## Q³ α-cristobalite SiO2(101) surface (4.9 SiOH nm⁻²), band of the O-H stretch of OH bonded to Si (2 modes per cell) at the reacting site after the step O-HfBr3* + H2O → O-HfBr2(OH)* + HBr (earlier: HfBr4 binds at O-H and loses Br as HBr), 1.6 nm² cell
r2SCAN+rVV10 results
remark: the product may have lower forms
average length of the stretching bonds: 0.963 angstrom
Cartesian harmonic force constant k coupling the two atoms along their bond: 49.3 eV/Å²